DFT results

r2SCAN run on Li5SbO5 (space group C2/m), neutral Li vacancy (site 1 of 3), 44-atom cell finished: largest atomic spin magnetic moment = 0.104 Bohr magnetons
LDA run on orthorhombic vanadium(III) oxyfluoride (space group Pmmn, #59) finished: largest atomic spin magnetic moment = 2.085 Bohr magnetons
LDA run on orthorhombic iron monoboride (001) surface (space group Pnma, #62), film 5.9 angstroms in thickness finished: largest atomic spin magnetic moment = 1.729 Bohr magnetons
HSEsol run on TiNbO4 (space group I-4m2) finished: largest atomic spin magnetic moment = 0.427 Bohr magnetons
PBE run on corundum-type V2O3 (space group R-3c) finished: largest atomic spin magnetic moment = 1.063 Bohr magnetons; vs expt.: ordered moment 1.2 μB (for V)
r2SCAN run on rhombohedral TiSiC2 (space group R3m, #160), V(Ti)^{0} center, 28-atom supercell finished: largest atomic spin magnetic moment = 0.394 Bohr magnetons
PBEsol run on VO2 (space group Pnma) (remark: doubtful: the moment doesn't fit the electron count, so bands are partly filled on this k-mesh) finished: largest atomic spin magnetic moment = 0.742 Bohr magnetons
WC run on rhombohedral Bi2ScFeO6 (space group R3, #146) finished: largest atomic spin magnetic moment = 3.705 Bohr magnetons
r2SCAN run on rhombohedral SrFe2HfO6 (space group R3, #146) finished: largest atomic spin magnetic moment = 3.976 Bohr magnetons
WC run on D03 triiron aluminide finished: largest atomic spin magnetic moment = 2.289 Bohr magnetons; vs expt.: ordered moment 1.46 μB (D03, for Fe, 298 K, A site, neutron diffraction)
PBE run on rhombohedral InSi19C20 (space group R3m, #160) (remark: doubtful: the moment doesn't fit the electron count, so bands are partly filled on this k-mesh) finished: largest atomic spin magnetic moment = 0.129 Bohr magnetons
PBE+U run on perovskite rubidium manganese trifluoride finished: largest atomic spin magnetic moment = 4.665 Bohr magnetons
LDA run on monoclinic manganese phosphorus trisulfide (space group C2/m, #12), 2D sheet, 2 ML (remark: not the ground state) finished: largest atomic spin magnetic moment = 4.410 Bohr magnetons
PBEsol run on triclinic Ti3VO8 (space group P1, #1) finished: largest atomic spin magnetic moment = 0.655 Bohr magnetons
PBE+U run on wolframite-type nickel(II) tungstate (001) surface, film 7.3 angstroms in thickness finished: largest atomic spin magnetic moment = 1.754 Bohr magnetons
LDA run on monoclinic nickel thiophosphate (space group C2/m, #12), 2D sheet, 1L nanosheet (remark: not the ground state) finished: largest atomic spin magnetic moment = 0.998 Bohr magnetons
PBE run on tetragonal WSiO4 (space group I-4m2, #119), Al(W) center, 1/4 substitution (remark: doubtful) finished: largest atomic spin magnetic moment = 0.291 Bohr magnetons
PBE run on rhombohedral AuCrO2 (space group R-3m, #166) finished: largest atomic spin magnetic moment = 2.837 Bohr magnetons
LDA+U run on rhombohedral NiClI (space group R3m, #160), 2D sheet, 3 ML finished: largest atomic spin magnetic moment = 1.476 Bohr magnetons
r2SCAN run on wolframite-type MnMoO4 (space group P2/c) (remark: not the ground state) finished: largest atomic spin magnetic moment = 4.297 Bohr magnetons
WC run on rhombohedral sodium chromium disulfide (space group R-3m, #166), at a (0001) biaxial strain of -3% finished: largest atomic spin magnetic moment = 2.983 Bohr magnetons; vs expt.: unstrained NaCrS2 (R-3m): ordered moment 2.48 μB (for Cr, powder neutron diffraction)
PBE run on tetragonal sodium tetrafluoroaurate (space group I4/mcm, #140), V(Au)^{0} center, 24-atom supercell finished: largest atomic spin magnetic moment = 0.293 Bohr magnetons
PBEsol run on cubic MoCoSi (110) surface (space group F-43m, #216), film 7.8 angstroms in thickness finished: largest atomic spin magnetic moment = 0.000 Bohr magnetons
PBE run on monoclinic MnP2GeSe6 (space group C2, #5), 2D sheet, 2 ML finished: largest atomic spin magnetic moment = 4.095 Bohr magnetons
PBEsol run on cubic nickel orthotitanate (space group Fd-3m, #227) finished: largest atomic spin magnetic moment = 1.497 Bohr magnetons
r2SCAN run on La2TiBiO6 (space group R3) finished: largest atomic spin magnetic moment = 0.111 Bohr magnetons
r2SCAN run on cubic nickel(II) oxide (space group Fm-3m, #225), Li(Ni) center, doped with 12.5% lithium (remark: not the ground state; doubtful) finished: largest atomic spin magnetic moment = 1.592 Bohr magnetons
PBEsol run on tetragonal Fe2CoNi (110) surface (space group P4/mmm, #123), film 6.1 angstroms in thickness finished: largest atomic spin magnetic moment = 2.867 Bohr magnetons
rev-vdW-DF2 run on trigonal chromium trichloride (space group P3212, #153) finished: largest atomic spin magnetic moment = 2.842 Bohr magnetons; vs expt.: ordered moment 2.82 μB (for Cr, 4.2 K)
PBE run on K6Si2O7 (space group P21/c), neutral K vacancy (site 1 of 3), 30-atom cell finished: largest atomic spin magnetic moment = 0.098 Bohr magnetons
PBEsol run on cubic CoNiSi (space group F-43m, #216) finished: largest atomic spin magnetic moment = 1.214 Bohr magnetons
r2SCAN run on monoclinic TiVO4 (space group Cm, #8) finished: largest atomic spin magnetic moment = 1.027 Bohr magnetons